Computed values

| crystal | space group | case | theory | result | experiment |
|---|---|---|---|---|---|
| Zn2GaAl3O8 | Cm | +3% uniaxial strain along [010], other dimensions held | LDA | mean electron effective mass 0.29 electron masses | - |
| ordered AlP0.75As0.25 | R3m | under uniaxial strain of +1% in the [11-20] direction, other dimensions fixed | PET-OMAD-S+D3(BJ) (machine-learned potential) | energy relative to the unstrained cell 0.884 meV/atom; uniaxial stress, positive in tension 1.399 GPa | - |
| ZrO2 | P42/nmc | at 2 GPa | HSE06@PBE | calculated smallest direct gap 6.157 eV | ZrO2 (tetragonal, P42/nmc): smallest direct gap 5.87 eV (film, nanostructure, 5 nm layers in Al2O3 nanolaminate, Al2O3 absorption subtracted, optical transmission and reflection) |
| TaCoNiAl | P4mm | - | PBE | density 10.36 g/cm³; mean distance to the nearest neighbour 2.520 Å; lattice constant a 2.804 Å; lattice constant c 6.638 Å; mean distance from the Ta site to its 14 nearest neighbours 2.818 Å | - |